- InGa3Sb2As2 [P3m1]: GGA-PBEsol volume 27.0 Å³ per atom
- SrCaMgAl7 [P-4m2], under 2 GPa pressure: GGA-PBEsol density of states within about 0.4 eV of the Fermi level 0.278 states/eV per atom
- C7H6ClN3O4S2 [P1]: LDA calculated smallest direct gap 3.416 eV
- AuS2Cl [C2221], -1% uniaxial deformation along [100]: HSE06+D3 lattice constant a 8.131 Å, lattice constant b 10.97 Å, lattice constant c 4.504 Å, density 4.904 g/cm³, mean distance to the nearest neighbour 2.152 Å, shortest distance from Au to its first shell of neighbours 2.331 Å
- Hf2MnPt9 [P4/mmm], spins ferromagnetic: HSE06 density of states within about 0.4 eV of the Fermi level 0.361 states/eV per atom, spin polarisation near the Fermi level -2.11 %, largest spin moment on one atom 4.422 μB
- ilmenite-type ZnSiO3 [R-3]: SG4 hole mass (harmonic mean over directions) 2.153 m_e
- C4H4O2 [P21]: HSE06+D3 calculated band gap 5.04 eV
- K2Cu2CrTe4 [C2/m]: HSE06 (remark: doubtful: it includes the strain energy of another functional's geometry) formation energy -0.64 eV per atom
- O [P42/mnm]: HSE06+D3 magnetic moment 1.00 μB per atom
- thiourea (CH4N2S) phase VI, under 3 GPa pressure: r2SCAN+D3(BJ) lattice constant a 6.634 Å, lattice constant b 24.17 Å, lattice constant c 5.391 Å, density 1.755 g/cm³, mean distance to the nearest neighbour 1.140 Å, shortest distance from N to its first shell of neighbours 1.011 Å
- AgBC4P4 [P-43m]: G0W0+BSE binding energy of the lowest direct exciton 1.650 eV, energy of the lowest bright exciton 4.295 eV, onset of strong absorption (10 per μm) 4.190 eV, reflectance at 589 nm 9.608 %, refractive index at 589 nm 1.898
- wurtzite ZnS [P63mc], -1.5% biaxial strain in the (11-20) plane: HSE06 calculated band gap 3.46 eV; vs observed: unstrained ZnS (2H, P63mc): band gap 3.91 eV (2 K, gap at Gamma)